Relaxed structures from a DFT study of these cases:
- MoCl5 adsorbed on a full inhibitor layer of butyltrihydroxysilane (bound by Si(nBu)(OH)3 + NH2* → SiC4H11O3* + NH3; 3.4 per nm²) on amorphous Si3N4 with 4.3 NH2 and 4.3 NH per nm²
- the reaction [C4H10O3Si]H* + MoCl5 → [C4H10O3Si]MoCl4* + HCl at a full inhibitor layer of butyltrihydroxysilane (bound by Si(nBu)(OH)3 + NH2* → SiC4H11O3* + NH3; 3.4 per nm²) on amorphous Si3N4 with 4.3 NH2 and 4.3 NH per nm²
- the reaction N-H* + MoCl5 → N-MoCl4* + HCl at a full inhibitor layer of butyltrihydroxysilane (bound by Si(nBu)(OH)3 + NH2* → SiC4H11O3* + NH3; 3.4 per nm²) on amorphous Si3N4 with 4.3 NH2 and 4.3 NH per nm²
- MoCl5 adsorbed on a full inhibitor layer of butyltrihydroxysilane (bound by Si(nBu)(OH)3 + NH2* → SiC4H11O3* + NH3; 3.4 per nm²), less one molecule per cell, on amorphous Si3N4 with 4.3 NH2 and 4.3 NH per nm²
- the reaction [C4H10O3Si]H* + MoCl5 → [C4H10O3Si]MoCl4* + HCl at a full inhibitor layer of butyltrihydroxysilane (bound by Si(nBu)(OH)3 + NH2* → SiC4H11O3* + NH3; 3.4 per nm²), less one molecule per cell, on amorphous Si3N4 with 4.3 NH2 and 4.3 NH per nm²
- the reaction N-H* + MoCl5 → N-MoCl4* + HCl at a full inhibitor layer of butyltrihydroxysilane (bound by Si(nBu)(OH)3 + NH2* → SiC4H11O3* + NH3; 3.4 per nm²), less one molecule per cell, on amorphous Si3N4 with 4.3 NH2 and 4.3 NH per nm²

They can include metastable forms and reference structures, such as a clean host or a free molecule. Learned potentials proposed many of the starting structures, and made any amorphous part.

A slab (C16Cl5H64MoN42O12Si35, net moment 1.4 μB), relaxed in r2SCAN+rVV10 with the first 39 atoms held:
175
Lattice="10.7284 0 0 0.5929 10.8538 0 0 0 30" pbc="T T F"
H 2.188 4.547 6
H 5.754 2.33 6.18
H 10.494 4.261 6.169
H 3.997 7.335 6.398
H 6.981 8.052 6.417
H 3.483 2.948 6.589
H 6.258 10.457 6.727
H 5.228 4.859 6.786
Si 1.007 4.577 6.898
H 1.956 8.568 7.009
H 10.335 1.802 7.178
N 3.734 6.919 7.282
Si 5.192 1.868 7.478
N 3.711 2.662 7.536
N 8.811 6.255 7.483
H 2.967 10.382 7.474
N 5.474 0.144 7.553
H 8.732 0.884 7.606
H 11.187 8.916 7.608
N 0.959 6.191 7.706
Si 7.428 7.49 7.714
N 8.138 0.096 7.828
Si 4.791 5.75 7.882
Si 2.231 7.385 7.867
N 10.335 8.554 8.019
N 1.193 3.546 8.275
Si 10.277 6.88 8.401
N 3.258 10.443 8.433
Si 10.619 2.415 8.501
N 6.178 6.616 8.522
Si 6.697 0.455 8.707
N 6.376 2.136 8.839
Si 2.889 3.427 8.774
Si 9.291 9.658 8.783
Si 8.696 4.95 8.914
N 7.897 8.588 8.904
N 9.094 3.269 8.985
N 3.942 4.813 9.137
N 2.371 7.853 9.543
Si 2.268 0.8 9.612
N 0.549 1.146 9.557
Si 3.475 9.256 9.629
Si 7.49 3.031 9.844
N 9.783 5.98 9.788
N 7.268 4.749 9.882
N 3.101 2.259 9.99
N 4.98 8.631 9.984
Si 6.636 8.934 10.022
Si 6.415 6.201 10.23
N 7.103 10.536 10.336
N 9.648 10.535 10.296
Si 3.924 5.073 10.828
N 3.417 10.552 10.808
Si 10.523 0.281 10.888
Si 1.984 7.06 11.104
N 4.999 6.27 11.233
N 6.945 7.634 11.151
N 2.309 5.335 11.295
N 7.76 2.474 11.465
Si 10.03 5.754 11.452
Si 8.437 10.33 11.496
Si 3.659 2.441 11.627
N 4.653 3.783 11.636
Si 4.789 7.938 11.636
N 0.968 9.685 11.583
N 0.398 7.054 11.743
N 10.506 4.105 11.756
N 3.07 7.992 12.143
N 4.748 1.251 12.208
N 10.465 1.366 12.253
Si 9.414 2.789 12.29
Si 1.415 4.226 12.343
N 8.97 8.839 12.306
Si 4.365 10.712 12.263
Si 10.644 8.571 12.397
Si 6.459 1.739 12.543
N 2.199 2.684 12.522
H 5.02 4.065 12.538
N 8.713 6.03 12.508
Si 7.918 7.51 12.563
N 5.212 9.285 12.659
Si 2.144 9.367 12.807
N 7.362 0.342 12.869
H 6.094 9.414 13.13
Si 1.247 1.417 13.215
H 8.558 5.314 13.219
N 2.92 10.836 13.307
O 1.291 4.829 13.836
H 8.001 10.705 13.763
O 6.294 2.694 13.853
N 9.052 3.29 13.892
H 3.01 6.945 13.877
O 7.042 7.593 13.924
N 0.867 8.808 13.856
H 9.893 3.549 14.399
H 8.513 2.659 14.47
H 1.021 8.068 14.53
O 0.833 1.759 14.742
O 2.954 6.639 14.797
Si 1.838 5.51 15.213
H 10.442 6.668 15.267
O 7.598 9.744 15.255
H 3.392 10.804 15.276
O 4.186 2.461 15.428
Si 5.797 2.689 15.415
Si 7.028 8.222 15.443
H 11.266 9.983 15.362
H 4.64 8.723 15.518
H 5.91 5.12 15.658
H 3.725 1.664 15.786
H 7.319 10.511 15.786
H 3.155 3.777 15.87
C 0.344 6.219 16.043
O 2.643 0.405 16.126
Si 1.053 0.921 16.149
O 6.536 1.413 16.172
O 2.526 4.443 16.215
H 4.987 7.183 16.227
O 8.087 7.271 16.244
C 5.344 8.219 16.19
O 0.61 10.527 16.172
C 6.234 4.264 16.261
H 7.329 4.348 16.311
H 10.466 5.376 16.401
H 7.095 1.636 16.932
H 1.383 7.917 16.898
C 0.583 7.224 17.177
H 8.24 7.419 17.181
H 10.422 7.85 17.304
H 1.451 2.88 17.462
H 5.386 9.925 17.536
C 0.847 1.983 17.627
H 4.553 4.548 17.594
C 5.26 8.836 17.595
H 10.534 2.32 17.681
C 5.624 4.335 17.673
H 3.128 9.005 17.714
H 6.201 6.354 18.099
H 5.698 3.359 18.173
H 3.753 7.433 18.177
H 6.076 8.469 18.233
Cl 8.974 10.058 18.166
C 3.931 8.511 18.272
H 1.786 5.916 18.393
H 10.168 4.974 18.498
C 0.923 6.579 18.518
H 7.356 5.153 18.646
C 6.285 5.372 18.573
H 2.24 0.853 18.839
C 1.24 1.293 18.941
Cl 8.172 2.281 18.972
H 0.56 0.455 19.133
C 10.489 5.806 19.13
H 2.246 3.907 19.155
H 1.235 7.364 19.213
H 9.625 6.462 19.286
C 3.873 8.91 19.739
H 4.604 5.668 19.912
H 3.992 9.988 19.863
Mo 7.602 0.227 19.993
C 5.665 5.41 19.962
Cl 5.489 0.933 20.08
C 1.243 2.242 20.14
H 3.325 2.847 20.053
C 2.332 3.305 20.062
H 10.759 5.385 20.101
H 0.26 2.722 20.213
H 2.918 8.634 20.19
H 4.666 8.42 20.309
H 5.743 4.433 20.447
H 6.161 6.142 20.603
H 2.29 3.986 20.915
Cl 7.615 9.037 20.895
H 1.373 1.657 21.057
Cl 9.094 0.595 21.602

A slab (C16Cl5H64MoN42O12Si35, net moment 1.4 μB), relaxed in r2SCAN+rVV10 with the first 39 atoms held:
175
Lattice="10.7284 0 0 0.5929 10.8538 0 0 0 30" pbc="T T F"
H 2.188 4.547 6
H 5.754 2.33 6.18
H 10.494 4.261 6.169
H 3.997 7.335 6.398
H 6.981 8.052 6.418
H 3.483 2.948 6.589
H 6.258 10.457 6.727
H 5.228 4.859 6.786
Si 1.007 4.577 6.898
H 1.956 8.568 7.009
H 10.335 1.802 7.178
N 3.734 6.919 7.282
Si 5.192 1.868 7.478
N 3.711 2.662 7.536
N 8.811 6.255 7.483
H 2.967 10.382 7.474
N 5.474 0.144 7.553
H 8.732 0.884 7.606
H 11.187 8.916 7.608
N 0.959 6.191 7.706
Si 7.428 7.49 7.714
N 8.138 0.096 7.828
Si 4.791 5.75 7.882
Si 2.231 7.385 7.867
N 10.335 8.554 8.019
N 1.193 3.546 8.275
Si 10.277 6.88 8.401
N 3.258 10.443 8.433
Si 10.619 2.415 8.501
N 6.178 6.616 8.522
Si 6.697 0.455 8.707
N 6.376 2.136 8.839
Si 2.889 3.427 8.774
Si 9.291 9.658 8.783
Si 8.696 4.95 8.914
N 7.897 8.588 8.904
N 9.094 3.269 8.985
N 3.942 4.813 9.137
N 2.371 7.853 9.543
N 0.553 1.143 9.55
Si 2.27 0.799 9.613
Si 3.479 9.253 9.623
Si 7.49 3.031 9.845
N 9.785 5.973 9.785
N 7.268 4.747 9.88
N 3.085 2.268 10.008
N 4.981 8.628 9.98
Si 6.635 8.936 10.024
Si 6.419 6.2 10.226
N 7.101 10.542 10.335
N 9.649 10.548 10.292
Si 3.926 5.07 10.831
N 3.43 10.547 10.798
Si 10.523 0.291 10.884
Si 1.99 7.054 11.102
N 6.952 7.633 11.142
N 5.001 6.271 11.223
N 2.312 5.333 11.303
Si 10.029 5.757 11.45
N 7.754 2.478 11.47
Si 8.435 10.345 11.491
Si 3.64 2.457 11.647
Si 4.778 7.936 11.623
N 0.98 9.705 11.597
N 4.653 3.786 11.653
N 0.399 7.058 11.713
N 10.514 4.123 11.798
N 3.07 7.984 12.143
N 4.723 1.26 12.238
N 10.462 1.378 12.24
Si 9.41 2.8 12.305
N 8.993 8.856 12.271
Si 4.361 10.704 12.254
Si 1.415 4.265 12.393
Si 10.656 8.572 12.362
Si 6.451 1.756 12.543
N 8.707 6.042 12.494
Si 7.939 7.535 12.534
N 2.204 2.717 12.594
H 4.967 4.093 12.571
N 5.221 9.283 12.631
Si 2.158 9.359 12.819
N 7.336 0.34 12.873
Si 1.236 1.411 13.219
H 8.584 5.36 13.242
H 5.988 9.294 13.283
N 2.919 10.849 13.298
H 3.586 6.503 13.823
N 0.872 8.75 13.845
H 8.052 10.736 13.772
O 6.248 2.693 13.864
N 9.023 3.302 13.895
O 1.297 4.952 13.875
O 7.13 7.72 13.932
H 9.84 3.598 14.418
H 0.987 7.935 14.437
H 8.45 2.715 14.485
O 3.725 5.796 14.471
H 4.061 1.236 14.593
O 0.763 1.741 14.723
Si 2.335 5.195 15.13
H 11.079 9.881 15.073
O 4.322 1.686 15.408
Si 5.855 2.351 15.43
O 8.18 9.637 15.425
Si 7.634 8.078 15.462
H 3.154 3.082 15.55
H 9.119 9.87 15.624
O 8.879 7.063 15.737
O 10.711 10.516 15.75
H 7.002 0.371 15.87
O 2.667 3.83 15.927
O 6.958 1.331 16.034
H 5.324 7.597 16.006
Si 0.398 0.916 16.1
H 1.626 7.358 16.132
H 5.297 4.644 16.158
C 1.604 6.302 16.429
H 2.607 0.722 16.486
H 5.669 10.09 16.52
C 5.859 3.798 16.562
H 0.547 6.05 16.571
C 6.172 7.975 16.592
O 1.783 0.253 16.659
H 6.901 4.128 16.669
H 9.058 6.818 16.656
H 9.247 2.108 17.102
H 10.718 3.079 17.072
C 10.327 2.076 17.294
C 5.803 9.301 17.271
H 6.358 7.209 17.356
H 3.673 9.129 17.437
H 3.426 6.375 17.595
H 4.235 3.134 17.824
C 2.361 6.168 17.76
C 5.301 3.365 17.931
H 6.636 9.639 17.899
H 2.306 5.13 18.105
C 4.535 9.211 18.106
H 5.791 2.439 18.254
H 3.823 0.493 18.484
H 1.945 8.137 18.527
Cl 9.456 9.134 18.553
H 5.019 5.352 18.7
H 4.561 8.289 18.694
C 10.595 1.747 18.768
Cl 8.819 6.014 18.766
C 1.837 7.095 18.849
H 0.947 1.688 18.939
H 10.199 0.752 19.009
C 5.468 4.408 19.027
H 0.762 6.921 18.958
C 4.359 10.404 19.035
H 6.534 4.611 19.172
H 8.908 2.833 19.541
H 10.396 3.756 19.492
H 3.393 10.38 19.542
C 9.987 2.764 19.725
H 5.145 10.422 19.796
H 3.615 6.95 20.09
H 3.773 3.768 20.217
C 2.528 6.879 20.188
C 4.842 3.961 20.34
Mo 8.756 7.844 20.255
Cl 6.553 7.558 20.46
H 2.307 5.886 20.587
H 5.304 3.036 20.697
H 2.218 7.618 20.929
H 4.957 4.715 21.122
C 10.247 2.427 21.186
H 9.826 1.452 21.441
H 0.591 2.389 21.394
Cl 10.12 6.774 21.644
Cl 8.674 9.703 21.608
H 9.802 3.167 21.855

A slab (C16Cl5H64MoN42O12Si35, net moment 1 μB), relaxed in r2SCAN+rVV10 with the first 39 atoms held:
175
Lattice="10.7284 0 0 0.5929 10.8538 0 0 0 30" pbc="T T F"
H 2.188 4.547 6
H 5.754 2.33 6.18
H 10.494 4.261 6.169
H 3.997 7.335 6.398
H 6.981 8.052 6.418
H 3.483 2.948 6.589
H 6.258 10.457 6.727
H 5.228 4.859 6.786
Si 1.007 4.577 6.898
H 1.956 8.568 7.009
H 10.335 1.802 7.178
N 3.734 6.919 7.282
Si 5.192 1.868 7.478
N 3.711 2.662 7.536
N 8.811 6.255 7.483
H 2.967 10.382 7.474
N 5.474 0.144 7.553
H 8.732 0.884 7.606
H 11.187 8.916 7.608
N 0.959 6.191 7.706
Si 7.428 7.49 7.714
N 8.138 0.096 7.828
Si 4.791 5.75 7.882
Si 2.231 7.385 7.867
N 10.335 8.554 8.019
N 1.193 3.546 8.275
Si 10.277 6.88 8.401
N 3.258 10.443 8.433
Si 10.619 2.415 8.501
N 6.178 6.616 8.522
Si 6.697 0.455 8.707
N 6.376 2.136 8.839
Si 2.889 3.427 8.774
Si 9.291 9.658 8.783
Si 8.696 4.95 8.914
N 7.897 8.588 8.904
N 9.094 3.269 8.985
N 3.942 4.813 9.137
N 2.371 7.853 9.543
Si 2.263 0.798 9.612
N 0.546 1.143 9.553
Si 3.477 9.255 9.628
Si 7.488 3.032 9.844
N 9.786 5.978 9.783
N 7.271 4.749 9.888
N 3.082 2.266 10.002
N 4.98 8.634 9.984
Si 6.631 8.936 10.016
Si 6.415 6.202 10.226
N 7.106 10.538 10.333
N 9.654 10.532 10.295
Si 3.928 5.071 10.832
N 3.404 10.55 10.803
Si 10.524 0.285 10.89
Si 2.001 7.062 11.109
N 5 6.273 11.227
N 6.935 7.645 11.162
N 2.317 5.338 11.31
Si 10.039 5.754 11.442
N 7.748 2.464 11.464
Si 8.439 10.322 11.487
Si 3.642 2.452 11.636
N 4.655 3.782 11.649
Si 4.8 7.944 11.633
N 0.975 9.701 11.611
N 0.407 7.055 11.721
N 10.515 4.109 11.761
N 4.721 1.247 12.208
N 10.455 1.374 12.248
N 3.08 7.997 12.154
Si 9.405 2.799 12.283
N 8.992 8.84 12.287
Si 4.343 10.704 12.254
Si 1.409 4.255 12.374
Si 10.658 8.563 12.375
Si 6.437 1.727 12.525
N 8.722 6.033 12.49
N 2.204 2.713 12.579
H 4.972 4.085 12.566
Si 7.942 7.516 12.55
N 5.207 9.288 12.673
Si 2.154 9.365 12.832
N 7.303 0.302 12.858
H 6.134 9.468 13.03
Si 1.236 1.419 13.22
H 8.563 5.31 13.195
N 2.323 0 13.317
H 3.458 6.609 13.841
H 8.058 10.75 13.775
O 6.25 2.631 13.868
N 8.998 3.343 13.851
O 1.239 4.926 13.855
N 0.866 8.767 13.862
O 7.14 7.641 13.951
H 8.325 2.849 14.417
H 9.799 3.611 14.41
O 3.585 5.925 14.518
H 0.989 7.986 14.496
O 0.781 1.783 14.721
H 3.873 1.179 14.797
H 10.999 9.991 15.023
Si 2.205 5.271 15.14
O 4.17 1.864 15.409
Si 5.742 2.4 15.422
O 7.994 9.72 15.415
Si 7.307 8.216 15.477
H 5.03 9.017 15.499
H 3.055 3.197 15.61
H 8.942 9.903 15.608
O 10.574 10.638 15.648
H 5.274 4.759 15.805
H 6.822 0.41 15.944
O 2.578 3.954 15.995
Si 0.183 1.072 16.077
H 10.974 6.42 16.106
H 5.141 7.386 16.093
O 6.715 1.352 16.177
O 8.315 7.18 16.241
H 1.692 7.414 16.244
C 5.612 8.375 16.175
C 5.851 3.991 16.33
H 6.902 4.312 16.269
C 1.318 6.386 16.34
H 10.253 3.322 16.614
H 8.869 2.237 16.71
O 1.458 0.496 16.93
H 2.256 1.034 16.918
C 9.922 2.344 16.991
H 8.642 7.465 17.102
H 3.42 9.391 17.442
C 5.508 8.899 17.61
H 5.886 9.928 17.658
C 5.423 3.907 17.799
C 1.513 5.958 17.803
H 4.365 3.628 17.858
H 1.134 4.941 17.945
H 2.585 5.898 18.029
H 5.056 6.004 18.028
H 3.737 7.817 18.145
C 4.077 8.859 18.137
H 5.985 3.112 18.305
H 6.15 8.307 18.275
Cl 9.223 9.61 18.398
C 10.036 2.351 18.519
C 5.627 5.222 18.541
H 6.681 5.52 18.464
H 10.486 6.87 18.635
H 1.152 7.928 18.591
H 0.357 2.462 18.818
H 8.165 3.358 18.823
H 9.549 4.431 18.759
C 0.842 6.896 18.796
H 9.709 1.385 18.918
C 9.206 3.464 19.151
C 3.933 9.456 19.529
H 4.21 10.513 19.532
H 2.904 9.384 19.888
C 5.206 5.144 20.001
Cl 6.624 0.556 20.065
H 4.161 4.833 20.088
C 1.158 6.531 20.239
H 4.576 8.942 20.251
H 0.876 5.497 20.449
H 2.228 6.63 20.438
H 5.812 4.414 20.545
H 5.31 6.106 20.506
Cl 8.006 7.593 20.519
Mo 8.616 9.758 20.639
C 9.27 3.469 20.671
H 0.627 7.169 20.948
H 10.301 3.545 21.023
H 8.85 2.548 21.085
H 8.711 4.306 21.096
Cl 10.697 10.197 21.258
Cl 7.802 9.836 22.787

A slab (C16H64N42O12Si35), relaxed in r2SCAN+rVV10 with the first 39 atoms held:
169
Lattice="10.7284 0 0 0.5929 10.8538 0 0 0 27.5" pbc="T T F"
H 2.188 4.547 6
H 5.754 2.33 6.18
H 10.494 4.261 6.169
H 3.997 7.335 6.398
H 6.981 8.052 6.417
H 3.483 2.948 6.589
H 6.258 10.457 6.727
H 5.228 4.859 6.786
Si 1.007 4.577 6.898
H 1.956 8.568 7.009
H 10.335 1.802 7.178
N 3.734 6.919 7.282
Si 5.192 1.868 7.478
N 3.711 2.662 7.536
N 8.811 6.255 7.483
H 2.967 10.382 7.474
N 5.474 0.144 7.553
H 8.732 0.884 7.605
H 11.187 8.916 7.608
N 0.959 6.191 7.706
Si 7.428 7.49 7.714
N 8.138 0.096 7.828
Si 4.791 5.75 7.882
Si 2.231 7.385 7.867
N 10.335 8.554 8.019
N 1.193 3.546 8.275
Si 10.277 6.88 8.401
N 3.258 10.443 8.433
Si 10.619 2.415 8.501
N 6.178 6.616 8.522
Si 6.697 0.455 8.707
N 6.376 2.136 8.839
Si 2.889 3.427 8.774
Si 9.291 9.658 8.783
Si 8.696 4.95 8.914
N 7.897 8.588 8.904
N 9.094 3.269 8.985
N 3.942 4.813 9.137
N 2.371 7.853 9.543
Si 2.262 0.797 9.611
N 0.545 1.143 9.552
Si 3.48 9.257 9.629
Si 7.487 3.033 9.845
N 9.787 5.978 9.784
N 7.275 4.749 9.894
N 3.082 2.266 10.002
N 4.979 8.635 9.987
Si 6.627 8.936 10.014
Si 6.414 6.203 10.222
N 7.105 10.538 10.335
N 9.653 10.533 10.294
Si 3.93 5.07 10.831
N 3.399 10.552 10.805
Si 10.523 0.285 10.886
Si 2.003 7.06 11.106
N 5.002 6.271 11.229
N 6.935 7.646 11.162
N 2.318 5.335 11.309
Si 10.039 5.755 11.442
N 7.744 2.461 11.467
Si 8.438 10.319 11.485
Si 3.64 2.45 11.635
Si 4.801 7.945 11.63
N 0.976 9.703 11.609
N 4.653 3.78 11.651
N 0.41 7.054 11.722
N 10.514 4.109 11.763
N 4.718 1.245 12.209
N 10.45 1.373 12.247
N 3.081 7.994 12.154
Si 9.403 2.8 12.281
N 8.997 8.84 12.283
Si 4.341 10.7 12.252
Si 1.41 4.252 12.371
Si 10.661 8.563 12.371
Si 6.433 1.72 12.524
N 8.726 6.037 12.495
Si 7.945 7.52 12.545
N 2.202 2.709 12.581
H 4.971 4.084 12.567
N 5.203 9.286 12.68
Si 2.155 9.363 12.828
N 7.289 0.286 12.862
H 6.134 9.473 13.022
Si 1.233 1.413 13.215
H 8.569 5.314 13.2
N 2.915 10.851 13.318
N 8.993 3.342 13.85
H 3.479 6.599 13.828
H 8.109 10.778 13.781
O 6.249 2.619 13.873
O 1.246 4.924 13.854
O 7.15 7.666 13.949
N 0.867 8.766 13.861
H 8.295 2.867 14.399
H 9.792 3.584 14.424
O 3.6 5.918 14.51
H 0.996 7.973 14.477
O 0.768 1.763 14.717
H 3.86 1.195 14.769
Si 2.212 5.281 15.132
H 11.047 9.955 15.086
O 4.163 1.85 15.412
Si 5.74 2.376 15.423
Si 7.326 8.178 15.491
O 8.046 9.665 15.522
H 3.052 3.216 15.625
H 5.075 9.029 15.551
H 9 9.833 15.687
O 10.649 10.583 15.747
H 5.289 4.733 15.8
H 6.834 0.382 15.941
O 2.575 3.973 16.009
H 10.993 6.498 16.025
Si 0.239 1.054 16.101
H 5.144 7.382 16.104
O 6.714 1.323 16.169
O 8.307 7.069 16.191
H 1.741 7.443 16.197
C 5.641 8.354 16.208
C 5.847 3.961 16.34
H 6.901 4.275 16.3
C 1.326 6.431 16.299
H 8.946 2.305 16.614
H 10.401 3.291 16.722
H 2.355 1.075 16.828
O 1.556 0.546 16.93
C 9.969 2.32 17.005
H 8.495 7.153 17.129
H 3.5 9.444 17.481
C 5.558 8.853 17.654
H 5.98 9.863 17.722
H 4.323 3.614 17.834
C 5.383 3.889 17.799
C 1.447 6.037 17.777
H 1.015 5.043 17.936
H 2.505 5.937 18.048
H 5.028 5.992 17.977
H 3.734 7.847 18.164
C 4.124 8.871 18.174
H 5.929 3.101 18.329
H 6.169 8.222 18.313
C 9.928 2.23 18.532
C 5.569 5.214 18.528
H 6.629 5.497 18.49
H 10.44 7.084 18.49
H 1.174 8.045 18.496
H 8.145 3.408 18.737
C 0.786 7.043 18.711
H 9.462 1.287 18.84
H 9.629 4.335 18.824
H 0.218 2.211 18.933
C 9.16 3.396 19.148
C 3.999 9.458 19.571
H 4.352 10.492 19.592
H 2.962 9.457 19.913
H 4.032 4.903 20.021
C 5.09 5.173 19.971
C 1.002 6.704 20.179
H 4.592 8.891 20.295
H 0.618 5.707 20.412
H 2.067 6.714 20.421
H 5.647 4.43 20.548
H 5.211 6.14 20.465
C 9.105 3.346 20.668
H 0.504 7.416 20.839
H 8.602 2.439 21.011
H 10.11 3.347 21.096
H 8.567 4.202 21.081

A slab (C16H64N42O12Si35), relaxed in r2SCAN+rVV10 with the first 39 atoms held:
169
Lattice="10.7284 0 0 0.5929 10.8538 0 0 0 27.5" pbc="T T F"
H 2.188 4.547 6
H 5.754 2.33 6.18
H 10.494 4.261 6.169
H 3.997 7.335 6.398
H 6.981 8.052 6.417
H 3.483 2.948 6.589
H 6.258 10.457 6.727
H 5.228 4.859 6.786
Si 1.007 4.577 6.898
H 1.956 8.568 7.009
H 10.335 1.802 7.178
N 3.734 6.919 7.282
Si 5.192 1.868 7.478
N 3.711 2.662 7.536
N 8.811 6.255 7.483
H 2.967 10.382 7.474
N 5.474 0.144 7.553
H 8.732 0.884 7.605
H 11.187 8.916 7.608
N 0.959 6.191 7.706
Si 7.428 7.49 7.714
N 8.138 0.096 7.828
Si 4.791 5.75 7.882
Si 2.231 7.385 7.867
N 10.335 8.554 8.019
N 1.193 3.546 8.275
Si 10.277 6.88 8.401
N 3.258 10.443 8.433
Si 10.619 2.415 8.501
N 6.178 6.616 8.522
Si 6.697 0.455 8.707
N 6.376 2.136 8.839
Si 2.889 3.427 8.774
Si 9.291 9.658 8.783
Si 8.696 4.95 8.914
N 7.897 8.588 8.904
N 9.094 3.269 8.985
N 3.942 4.813 9.137
N 2.371 7.853 9.543
Si 2.262 0.797 9.611
N 0.546 1.143 9.552
Si 3.48 9.256 9.628
Si 7.487 3.033 9.844
N 9.787 5.978 9.784
N 7.275 4.749 9.895
N 3.082 2.266 10.002
N 4.979 8.636 9.987
Si 6.627 8.936 10.014
Si 6.414 6.203 10.221
N 7.105 10.539 10.335
N 9.653 10.533 10.294
Si 3.931 5.07 10.831
N 3.399 10.552 10.805
Si 10.523 0.284 10.886
Si 2.003 7.06 11.106
N 5.003 6.271 11.23
N 6.934 7.647 11.162
N 2.319 5.335 11.31
Si 10.038 5.755 11.443
N 7.745 2.46 11.466
Si 8.438 10.32 11.485
Si 3.64 2.45 11.635
Si 4.802 7.945 11.629
N 0.975 9.703 11.609
N 4.653 3.78 11.65
N 0.41 7.054 11.723
N 10.514 4.109 11.764
N 4.718 1.245 12.211
N 10.45 1.373 12.247
N 3.081 7.994 12.154
Si 9.403 2.8 12.281
N 8.997 8.841 12.283
Si 4.34 10.7 12.252
Si 1.409 4.252 12.371
Si 10.661 8.563 12.371
Si 6.433 1.721 12.522
N 8.725 6.038 12.497
Si 7.944 7.521 12.545
N 2.202 2.709 12.582
H 4.971 4.083 12.567
N 5.203 9.286 12.679
Si 2.156 9.363 12.828
N 7.29 0.288 12.862
H 6.134 9.474 13.021
Si 1.232 1.412 13.214
H 8.563 5.313 13.198
N 2.915 10.851 13.318
H 3.471 6.605 13.826
H 8.1 10.773 13.781
O 6.249 2.621 13.871
N 8.994 3.341 13.85
O 1.244 4.922 13.854
O 7.149 7.669 13.95
N 0.868 8.764 13.861
H 8.306 2.856 14.405
H 9.792 3.598 14.419
O 3.593 5.929 14.513
H 0.997 7.969 14.474
H 3.869 1.209 14.748
O 0.768 1.762 14.717
Si 2.211 5.279 15.131
H 11.049 9.952 15.089
O 4.17 1.843 15.413
Si 5.744 2.38 15.422
Si 7.334 8.186 15.488
O 8.052 9.675 15.517
H 3.058 3.215 15.62
H 5.086 9.041 15.556
H 9.007 9.847 15.678
H 5.285 4.737 15.798
O 10.65 10.58 15.751
H 6.841 0.39 15.943
O 2.582 3.971 16.005
H 10.98 6.464 16.035
Si 0.242 1.052 16.101
H 5.15 7.391 16.101
O 6.723 1.332 16.17
O 8.32 7.08 16.187
H 1.711 7.435 16.203
C 5.651 8.362 16.211
C 5.849 3.967 16.336
H 6.901 4.284 16.291
C 1.315 6.415 16.305
H 8.943 2.287 16.627
H 10.39 3.287 16.718
H 2.368 1.059 16.8
O 1.562 0.546 16.926
C 9.97 2.313 17.009
H 8.58 7.213 17.101
H 3.508 9.447 17.485
C 5.567 8.855 17.658
H 5.99 9.864 17.731
H 4.333 3.621 17.838
C 5.393 3.896 17.798
C 1.45 6.019 17.782
H 1.049 5.012 17.938
H 5.04 5.999 17.977
H 2.511 5.951 18.05
H 3.742 7.848 18.165
C 4.132 8.872 18.177
H 5.941 3.107 18.325
H 6.178 8.22 18.314
C 9.941 2.228 18.536
C 5.583 5.221 18.525
H 6.643 5.504 18.482
H 10.41 6.995 18.516
H 1.107 8.017 18.503
H 8.151 3.393 18.745
C 0.761 7 18.723
H 9.628 4.331 18.827
H 9.486 1.282 18.852
H 0.235 2.219 18.93
C 9.168 3.389 19.154
C 4.006 9.456 19.576
H 4.365 10.488 19.601
H 2.968 9.46 19.913
H 4.052 4.91 20.025
C 5.11 5.18 19.97
C 1.003 6.67 20.189
H 4.593 8.883 20.3
H 0.661 5.659 20.425
H 2.07 6.722 20.422
H 5.668 4.436 20.545
H 5.233 6.146 20.465
C 9.117 3.34 20.674
H 0.483 7.362 20.853
H 8.62 2.429 21.019
H 10.123 3.347 21.101
H 8.574 4.192 21.087
